First-principles data

We ran GFN1-xTB (tight binding) on Ge5Si2C (P3m1) and found that its DOS within ~0.4 eV of EF is 0.130 states/eV per atom.

We ran PBE on a neutral Y vacancy in L12 YPt3 (Pm-3m) (32-atom cell, Pt-rich) (remark: doubtful: it includes the strain energy of another functional's geometry) and found that its formation energy is 1.1 eV.